Calculated properties

crystal & symmetry & method & theoretical energy gap [eV] \\
\hline
Yb2GaAsO6 & C2/m & DFT-HSE06 & 0.1 \\
GdSeI & Pmmn & DFT-HSE06 & 3.1 \\
SnInCsCl$_{6}$ & P312 & DFT-HSE06 & 3.8 \\
Am$_{3}$AlNiS$_{7}$ & P6$_{3}$ & DFT-HSE06 & 1.4 \\
Rh$_{3}$NiLa$_{2}$Sb$_{4}$ & P$\bar{4}$m2 & DFT-r2SCAN & 0.0 \\
C7H9AuN4S2 & P-1 & r2SCAN+rVV10 & 2.8 \\
FeWP & Pnma & DFT-r2SCAN & 0.0 \\
LaAgZnAs2 & P3m1 & DFT-HSE06 & 0.8 \\